CaLa2SnO6 (R-3) | r2SCAN meta-GGA | electron density of states mass 0.82 m_e | effective density of conduction states at 300 K 1.9e+19 per cm³ | distance to the next conduction band 0.04 eV | hole mass 1.5 m_e | hole density of states mass 3.1 m_e | effective density of valence states at 300 K 1.4e+20 per cm³
AgAs₃O₈ (No. 12) | r2SCAN meta-GGA | field gradient Vzz (Ag) -12.0 ×10²¹ V/m² | field gradient's asymmetry (Ag) 0.30